Computed values

YVO3 [C2/c] by r²SCAN+U -> root mean square displacement (RMSD) of O along the crystallographic a axis at 298 K 0.079 Å, r.m.s. amplitude of vibration of oxygen parallel to the b axis at 298 K 0.080 Å, root-mean-square displacement of oxygen along the c axis at 298 K 0.078 Å